| compound | space group | system | measured | theory | remark | result |
|---|---|---|---|---|---|---|
| Ba2Cu2SO3 | Fmmm | - | - | SevenNet-0 (machine-learned potential) | - | E_form -1.41 eV/atom |
| potassium hexafluorobromate (KBrF$_6$) | R$\bar{3}$m | rubidium substituting for potassium, site fraction 1/8 | - | PBEsol | - | computed widest gap in the density of states around EF 3.890 eV; computed HOMO-LUMO energy gap ΔEHL 3.890 eV |
| yttrium scandium nitride (YScN2) | I4_1/amd | (001) facet, 9.3 Å thick film | - | TASK | - | CBM depth below vacuum 1.78 eV |
| Ti2Ir2Co2GaAl | P-4m2 | Al_Ga^{0}, 32-atom supercell, referenced to the pure elements | - | OFR2 | doubtful: it includes the strain energy of another functional's geometry | formation energy -0.67 eV |
| ilmenite-type zinc metatitanate | R-3 | Cd_Zn, 1 of 8 replaced | - | PBEsol | - | ΔE_sub 0.86 eV |
| ordered Mg2.5Zn0.5Ag2 | P4/mmm | V_Zn^{0}, 40-atom supercell, referenced to the pure elements | - | PBEsol | doubtful | formation energy 0.44 eV |
| Sr2NiO3Cl | - | (100) slab, thickness ~8 Å, Mn replacing the outermost Ni atoms | - | PBEsol | - | computed Eg 0.17 eV |
| tantalum nickel germanide (TaNi2Ge3) | P4/mmm | - | - | optB88-vdW | - | density of electronic states g(E) within roughly 0.4 eV on either side of the Fermi level 0.623 states/eV per atom |
| calcium tin antimonide (Ca5Sn2Sb) | Fmmm | - | - | PBEsol | - | density of electronic states g(E) within roughly 0.4 eV on either side of the Fermi level 0.343 states/eV per atom |
| intermetallic Ni2CuAl4 | R-3m | - | - | PBEsol | without LO-TO splitting | highest phonon wavenumber at q = 0 (without LO–TO splitting) 355 cm-1 |
| nickel monosilicide (NiSi) | Pmmn | (110) facet, 8.8 Å thick film | - | r²SCAN+rVV10 | doubtful: it includes the strain energy of another functional's geometry | surface formation energy 1.28 J/m2 |
| La5Ga2 | C2/c | - | - | r²SCAN | - | min. internuclear distance 3.132 Å |
| calcium thallium bromide (CaTl2Br4) | C2/m | (100) facet, 12.2 Å thick film | - | HISS | doubtful: it includes the strain energy of another functional's geometry | surface formation energy 0.07 J/m2 |
| SnPb5SeTe2S3 | Pm | - | - | r²SCAN | doubtful: two programs disagree under PBEsol | effective mass of electrons 0.57 mₑ |
| Ca3Y3As2PS3 | Cm | - | - | HSE06 | - | D_calc 3.843 g/cm^3; ⟨dNN⟩ 2.835 Å; length of lattice vector a 7.047 Å; unit-cell edge length b 12.21 Å; c-axis length 7.073 Å; lattice parameter β (conventional cell) 109.4 ° |
| Ba4ZrTa2RuO12 | R-3m | - | - | HSE06 | - | computed Eg 2.43 eV |
| titanium gallium oxide (TiGaO3) | R3c | - | - | PBEsol | - | density of electronic states g(E) within roughly 0.4 eV on either side of the Fermi level 0.533 states/eV per atom; spin polarization near the Fermi level 91.02 %; maximum local spin moment 0.657 Bohr magnetons; mixing energy relative to Ga2O3 and Ti2O3 in the R-3c structure 129.6 meV/atom |
| rutile tin dioxide | - | - | electron mass 0.3 m_e (density-of-states) | PBEsol | - | effective mass of electrons 0.18 mₑ |
| Sc4NiCu3 | P4/mmm | - | - | r²SCAN | - | density of electronic states g(E) within roughly 0.2 eV on either side of the Fermi level 0.681 states/eV per atom |
| trigonal silver fulminate (AgNCO) | R-3 | Zn_Ag, 1 of 6 replaced | - | HSE06 | - | computed widest gap in the density of states around EF 2.053 eV; computed HOMO-LUMO energy gap ΔEHL 0.000 eV |
| potassium gold bromide (K3AuBr2) | Immm | - | - | HSE06 | - | average volume per atom 38.1 Å^3/atom |
| BaS | R-3m | under +0.8% of biaxial strain in the (111) plane | unstrained BaS (NaCl type, Fm-3m): band gap 3.81 eV (single crystal, 2 K, indirect, X conduction band to Gamma valence band) | GW (G0W0@r²SCAN) | - | computed widest gap in the density of states around EF 3.355 eV; computed HOMO-LUMO energy gap ΔEHL 3.355 eV |
| ordered CdSe0.5Te0.5 | P3m1 | Cd_Te^{0}, 36-atom supercell, referenced to the pure elements | - | vdW-DF | doubtful: it includes the strain energy of another functional's geometry | formation energy 2.46 eV |
| Cd2ZnHgSe2Te2 | Cm | - | - | MACE-MPA-0+D3(BJ) (machine-learned potential) | - | B0 42 GPa |
| Mg6GaAl | P4/mmm | Pb substituting for Al, 1 in 4 | - | PBEsol | - | density of electronic states g(E) within roughly 0.4 eV on either side of the Fermi level 0.401 states/eV per atom |
| CuInTeS | P1 | - | - | HSE06 | - | directionally averaged hole effective mass (harmonic mean) 0.278 mₑ |
| intermetallic ScIrGa2 | P2_1/m | Ti_Sc, 1 of 8 replaced | - | optPBE-vdW | - | density of electronic states g(E) within roughly 0.4 eV on either side of the Fermi level 0.587 states/eV per atom |
| TiMo2NbTe7Se | Pm | - | - | optB88-vdW | doubtful: it includes the strain energy of another functional's geometry | mixing energy relative to TiMo2NbSe8 and TiMo2NbTe8 in the Pmm2 structure 11.68 meV/atom |
| tantalum titanium chromium phosphide (Ta2TiCr3P3) | Amm2 | - | - | rMS-RPBEl | - | density of electronic states g(E) within roughly 0.4 eV on either side of the Fermi level 0.409 states/eV per atom; mixing energy relative to TaCrP and TiCrP in the P-62m structure -27.92 meV/atom |
| CdS | R3m | - | CdS (wurtzite, P63mc): band gap 2.42 eV (at Γ) | r²SCAN+D3(BJ)-ATM | - | computed min. direct gap 1.613 eV |
| intermetallic Ca3La2(11-20) surface | R-3m | 5.6 Å thick film | - | BEEF-vdW | - | density of electronic states g(E) within roughly 0.2 eV on either side of the Fermi level 1.669 states/eV per atom |
| intermetallic Ti5Ru8Al3 | P2/m | V_Ti^{0} (next to 8 Ru), 32-atom supercell, referenced to the pure elements | - | r²SCAN | - | formation energy 5.42 eV |